Computed values

Within transition-state theory on optB88-vdW//r2SCAN+rVV10 (no better than guessing on published processes), the initial uptake of dicarbonyl(cyclopentadienyl)(ethyl)ruthenium with no inhibitor on clean (0001) surface of ruthenium in comparison with amorphous Ta2O5 bearing 4.7 OH per square nanometer (p_precursor = 10 Pa) (remark: r2SCAN+rVV10 missed its lab check on sticking probabilities; first steps on ideal surfaces, not a film's selectivity; one patch of a glass that a learned potential made; the limits are for a further step that takes 1 s or no time; the slab has a lower form; this approach missed its lab check on selectivity; uptake on Ru(0001) may be too high) is found to have a lower limit of log10 of the uptake-rate ratio Ru(0001)/Ta2O5 at 150 °C of 0.0 and an upper limit of log10 of the uptake rate on Ru(0001) over that on Ta2O5 at 150 °C of 3.2.